DFT results

## C4H12I2CuN20 in P4nc
DFT (LDA) results
remark: doubtful: the gap is so narrow that the bands may be inverted
orientationally averaged effective hole mass (harmonic average): 1.055 mₑ

## N in C2/m, at a pressure of 1 GPa
HSE06+D3 results
remark: doubtful
orientationally averaged effective hole mass (harmonic average): 4.374 mₑ

## K3BAs2 in C2/c
WC results
orientationally averaged effective hole mass (harmonic average): 0.972 mₑ

## Ti3Sn2S3Se7 in P3m1
r2SCAN+rVV10 results
remark: doubtful: the gap is so narrow that the bands may be inverted
orientationally averaged effective hole mass (harmonic average): 1.214 mₑ

## Al3Ga4P6As in R3m
DFT-r2SCAN results
orientationally averaged effective hole mass (harmonic average): 0.289 mₑ

## ZnTiF6 in Fm-3m
DFT-r2SCAN results
remark: doubtful
orientationally averaged effective hole mass (harmonic average): 1.237 mₑ

## Mg2CdHg3O6 in C2/m
DFT-PBEsol results
remark: doubtful
orientationally averaged effective hole mass (harmonic average): 1.597 mₑ

## Ca2TeF2 in P-3m1, -0.5% biaxial strain parallel to (11-20)
vdW-DF2 results
remark: doubtful
orientationally averaged effective hole mass (harmonic average): 0.715 mₑ